Calculated properties

| Compound | Symmetry | Case | Functional | Result |
|---|---|---|---|---|
| Ba2AlTaO6 | No. 225 | - | HSEsol | volume 12.3 Å³ per atom |
| Fr2NbSeCl5 | I4mm | +1.5% uniaxial strain along [001] | r²SCANh | theoretical band gap 2.60 eV |